* BaAg2SiO3Se (Cmm2), +2% biaxial strain in the (100) plane: HSE06 average volume per atom 19 Å3/atom
* RbYIn2Br6 (R3), on the lattice of RbYIn2Cl6: vdW-DF-cx reciprocal of the direction-averaged inverse hole effective mass 1.064 m0